Calculated properties

1. LuBiO₃ (lutetium bismuth oxide) (#62), chlorine replacing oxygen, position 8d, fractional coordinates 0.18, 0.56, 0.67, growth limit with the lowest E_form for this defect: r2SCAN with HSE06 band edges (remark: further charges may be stable) formation energy (EF = Eg/2) 2.71 eV
2. Sc₂V₃O₈ (scandium vanadium oxide) (#2), (011̄) surface plane, O termination above O and ScV, from the bulk band edges: r2SCAN+U CBM depth below vacuum 4.1 eV
3. PtTeSe₄ (#12): r2SCAN+rVV10 theoretical Eg 0.1 eV
4. full-Heusler AlCrCo₂(111) surface, a half-occupied layer of Co termination above Cr and, on the other side, a half-occupied layer of Co termination above Al: r2SCAN meta-GGA average surface energy of the two slab faces 2.93 J m⁻², tensile surface stress averaged over both faces and all in-plane directions 0.4 N/m
5. Y₇Rh₃ intermetallic (#186), single manganese impurity atom: r2SCAN meta-GGA (remark: it replaces Y) ΔH_sol at saturation 0.70 eV, volume difference relative to the pure host -13.2 Å³ per solute atom, solute magnetic moment 4.2 μ_B
6. C₆H₄N₄O₃Zn (#14), chlorine replacing oxygen, crystallographic site 4e, x/a = 0.29, y/b = 0.55, z/c = 0.7: r2SCAN+rVV10 with HSE06 band edges unpaired-spin count for q = +1 0.00, unpaired-spin count for q = 0 1, unpaired-spin count for q = -1 0.00
7. HgCu₂SiS₄ (#31), copper hopping between interstitial positions, ion charge: 1, path: the easiest that leads in all three directions: r2SCAN on a learned potential's paths migration energy for three-dimensional diffusion 0.42 eV
8. tetragonal Heusler SnFeRh₂(001) surface, a half-occupied layer of FeSn termination above 2 Rh: r2SCAN meta-GGA scalar surface stress ½ Tr f (positive if tensile) 0.5 N/m